DFT results

- TiN in Fm-3m, in compression along [111], other stresses relaxed: DFT-PBEsol compressive Cauchy stress at a compressive strain of 12% 52.7 GPa, compressive Cauchy stress at a compressive strain of 14% 60.0 GPa, compressive Cauchy stress at a compressive strain of 16% 65.9 GPa, compressive Cauchy stress at a compressive strain of 18% 69.4 GPa, compressive Cauchy stress at a compressive strain of 19.1% 69.8 GPa, compressive Cauchy stress at a compressive strain of 20% 69.8 GPa
- cobalt disilicide in Fm-3m, No. 225, fluorite, under uniaxial compressive stress in the [100] direction: DFT-PBEsol compressive Cauchy stress at a compressive strain of 12% 32.6 GPa
- indium monophosphide in F-43m, No. 216, compressive loading in the [110] direction, uniaxial stress state: DFT-r2SCAN (remark: past the first instability in r2SCAN) compressive Cauchy stress at a compressive strain of 21% 20.2 GPa, compressive Cauchy stress at a compressive strain of 22% 14.5 GPa